Calculated properties

When Ag2BiY5 [No. 140] is calculated with r2SCAN+rVV10, the mass density is 6.66 g/cm^3, the E_hull (compound itself excluded from the hull) is 9 meV atom⁻¹, the cohesive energy per atom is 4.27 eV per atom and the total DOS at the Fermi energy is 0.89 per eV per atom. When Ti5NbC6 [C2/m] is calculated with r2SCAN, the mass density is 5.42 g/cm^3, the E_hull (compound itself excluded from the hull) is -3 meV atom⁻¹, the cohesive energy per atom is 7.24 eV per atom and the total DOS at the Fermi energy is 0.19 per eV per atom. We ran r2SCAN on Er2Ni3Si5 [No. 72] and found that its mass density is 7.41 g/cm^3, its E_hull (compound itself excluded from the hull) is -14 meV atom⁻¹ and its total DOS at the Fermi energy is 0.24 per eV per atom. When Ga3IrY [No. 221] is calculated with r2SCAN, the mass density is 9.37 g/cm^3, the E_hull (compound itself excluded from the hull) is 42 meV atom⁻¹, the cohesive energy per atom is 4.69 eV per atom and the total DOS at the Fermi energy is 0.40 per eV per atom. When Y3N2 [C2/m] is calculated with r2SCAN+rVV10, the mass density is 5.40 g/cm^3, the E_hull (compound itself excluded from the hull) is 51 meV atom⁻¹, the cohesive energy per atom is 6.10 eV per atom and the total DOS at the Fermi energy is 0.41 per eV per atom. When Cu16InLa7O32 [No. 5] is calculated with HSE06, the mass density is 6.58 g/cm^3 and the E_hull (compound itself excluded from the hull) is 27 meV atom⁻¹. When CrO6Pb3 [No. 36] is calculated with r2SCAN, the mass density is 7.37 g/cm^3, the E_hull (compound itself excluded from the hull) is 20 meV atom⁻¹ and the cohesive energy per atom is 4.46 eV per atom. We ran r2SCAN on CoGdSi2 [No. 63] and found that its mass density is 6.92 g/cm^3, its E_hull (compound itself excluded from the hull) is -6 meV atom⁻¹, its cohesive energy per atom is 5.24 eV per atom and its total DOS at the Fermi energy is 0.42 per eV per atom. We ran r2SCAN+rVV10 on Li2PdSn [No. 216] and found that its mass density is 6.32 g/cm^3, its E_hull (compound itself excluded from the hull) is -25 meV atom⁻¹, its cohesive energy per atom is 3.37 eV per atom and its total DOS at the Fermi energy is 0.33 per eV per atom. When Al24C33Hf16 [No. 156] (no spin) is calculated with r2SCAN, the mass density is 7.61 g/cm^3, the cohesive energy per atom is 6.53 eV per atom and the total DOS at the Fermi energy is 0.116 per eV per atom. We ran r2SCAN on Nb2Ni4O9 [No. 60] and found that its mass density is 5.96 g/cm^3, its E_hull (compound itself excluded from the hull) is 10 meV atom⁻¹ and its cohesive energy per atom is 5.79 eV per atom. We ran r2SCAN+rVV10 on Ba2PdSi [R3m] and found that its mass density is 4.56 g/cm^3, its E_hull (compound itself excluded from the hull) is 40 meV atom⁻¹, its cohesive energy per atom is 4.01 eV per atom and its total DOS at the Fermi energy is 0.42 per eV per atom. When Ca5UN5 [C2/m] is calculated with r2SCAN+rVV10, the mass density is 4.78 g/cm^3, the E_hull (compound itself excluded from the hull) is 15 meV atom⁻¹ and the cohesive energy per atom is 5.11 eV per atom. When In4O18Sc8Zn [No. 143] (no spin) is calculated with r2SCAN, the mass density is 5.13 g/cm^3 and the cohesive energy per atom is 5.96 eV per atom. We ran r2SCAN on cubic BaF2 [Fm-3m] (no spin) and found that its mass density is 4.90 g/cm^3 and its cohesive energy per atom is 5.43 eV per atom. As measured, BaF2 (Fm-3m) has a density of 4.89 g/cm³ (printed as specific gravity) and a cohesive energy of 5.31 eV per atom (heats of formation). We ran r2SCAN on Ba4Nb9O18Ti [No. 123] and found that its mass density is 6.74 g/cm^3, its E_hull (compound itself excluded from the hull) is 5 meV atom⁻¹, its cohesive energy per atom is 6.66 eV per atom and its total DOS at the Fermi energy is 0.15 per eV per atom. We ran r2SCAN+rVV10 on Hg12Mg [No. 204] and found that its mass density is 13.05 g/cm^3, its cohesive energy per atom is 0.85 eV per atom and its total DOS at the Fermi energy is 0.33 per eV per atom. We ran r2SCAN+rVV10 on dhcp lanthanum and found that its mass density is 6.40 g/cm^3, its E_hull (compound itself excluded from the hull) is 0 meV atom⁻¹ and its cohesive energy per atom is 4.23 eV per atom. Experimentally, La (P63/mmc) has a density of 6.19 g/cm³ (α) and a cohesive energy of 103 kcal/mol. We ran r2SCAN+rVV10 on AsCaRb [No. 129] and found that its mass density is 3.23 g/cm^3, its E_hull (compound itself excluded from the hull) is -90 meV atom⁻¹ and its cohesive energy per atom is 3.08 eV per atom. When Cu2NiZn [No. 123] is calculated with OFR2, the mass density is 9.19 g/cm^3 and the total DOS at the Fermi energy is 0.25 per eV per atom. When Nb12InSn3 [Pmmm] is calculated with r2SCAN, the mass density is 8.82 g/cm^3, the E_hull (compound itself excluded from the hull) is 11 meV atom⁻¹, the cohesive energy per atom is 5.77 eV per atom and the total DOS at the Fermi energy is 1.43 per eV per atom. We ran r2SCAN on B16HfSc7 [No. 191] and found that its mass density is 4.60 g/cm^3, its E_hull (compound itself excluded from the hull) is 1 meV atom⁻¹, its cohesive energy per atom is 6.48 eV per atom and its total DOS at the Fermi energy is 0.27 per eV per atom. We ran r2SCAN on YGaN2 [Pna21] and found that its mass density is 5.41 g/cm^3, its E_hull (compound itself excluded from the hull) is 181 meV atom⁻¹ and its cohesive energy per atom is 5.26 eV per atom. When AsGe32Se31 [No. 221] is calculated with r2SCAN, the mass density is 5.71 g/cm^3, the E_hull (compound itself excluded from the hull) is 106 meV atom⁻¹, the cohesive energy per atom is 3.33 eV per atom and the total DOS at the Fermi energy is 0.12 per eV per atom. We ran r2SCAN on Bi7Ga16S32W [No. 79] and found that its mass density is 4.57 g/cm^3, its E_hull (compound itself excluded from the hull) is 54 meV atom⁻¹ and its cohesive energy per atom is 3.60 eV per atom. We ran r2SCAN on Lu2V2O7 [C2/m] and found that its mass density is 6.16 g/cm^3, its E_hull (compound itself excluded from the hull) is 45 meV atom⁻¹ and its cohesive energy per atom is 6.66 eV per atom. We ran r2SCAN+rVV10 on Br3FeLa3 [No. 11] and found that its mass density is 5.36 g/cm^3, its E_hull (compound itself excluded from the hull) is 63 meV atom⁻¹ and its cohesive energy per atom is 4.46 eV per atom. We ran r2SCAN on NaTa3O8 [Ibam] and found that its mass density is 8.70 g/cm^3, its E_hull (compound itself excluded from the hull) is 8 meV atom⁻¹ and its cohesive energy per atom is 6.99 eV per atom. We ran r2SCAN+rVV10 on CdLi2Se4Sn [No. 121] and found that its mass density is 4.54 g/cm^3, its E_hull (compound itself excluded from the hull) is -18 meV atom⁻¹ and its cohesive energy per atom is 3.27 eV per atom. In experiments on CdLi2Se4Sn (orthorhombic), the density is 4.511 g/cm³ (calculated from X-ray cell). When Mg4Cd2N [I41/amd] is calculated with r2SCAN, the mass density is 4.51 g/cm^3, the E_hull (compound itself excluded from the hull) is 56 meV atom⁻¹, the cohesive energy per atom is 2.30 eV per atom and the total DOS at the Fermi energy is 0.29 per eV per atom. We ran r2SCAN+rVV10 on Zn(C4H6N2)(HPO3) [No. 19] and found that its mass density is 2.14 g/cm^3, its E_hull (compound itself excluded from the hull) is 167 meV atom⁻¹ and its cohesive energy per atom is 4.56 eV per atom. When AgCl6Fe2 [No. 5] is calculated with r2SCAN+U+rVV10, the mass density is 3.18 g/cm^3 and the E_hull (compound itself excluded from the hull) is 70 meV atom⁻¹.